Calculated properties

## vacuum-separated HfO2 (100) slab containing 6 cation planes and constructed from the non-centrosymmetric orthorhombic structure (space group Pca2_1), polar axis c, 1×2 cell, bare, doped with 1 La for Hf and 1 interstitial H per 51 Å² cell, dopants in the middle layers
one-shot HSE06 on r2SCAN+rVV10 orbitals and geometries results
remark: not checked against measurements; the doped film is only metastable
doping reaction energy (reactants: H2O and hexagonal La2O3, by-product: monoclinic HfO2): 0.682 eV per La

## substrate-free Hf0.5Zr0.5O2 film 6 cation layers thick, cut parallel to the (-111) plane of the monoclinic P21/c crystal, Hf and Zr in alternate planes, bare, doped with 2 La for Hf and 1 O vacancy per 44 Å² cell, dopants in the second cation layer
LDA on r2SCAN+rVV10 geometries results
remark: not checked against measurements; includes a move of the O vacancy to the surface
energy to incorporate lanthanum from hexagonal La2O3 while expelling monoclinic HfO2: 0.360 eV per La
ΔE_vac(doped) − ΔE_vac(undoped) with ΔE_vac taken as dopant-side face minus far face: -0.06 eV